{"formula": "diamond cubic Si", "case": "interstitial carbon paired with interstitial oxygen (C_i–O_i), q = +1, point group Cs", "xc": "PBEsol at r2SCAN's lattice", "C–Si separation averaged over 3 neighbours of the defect's carbon atom (64-site supercell, single-k-point sampling) [Å]": 1.802, "O–Si separation averaged over 2 neighbours of the defect's oxygen atom (64-site supercell, single-k-point sampling) [Å]": 1.773}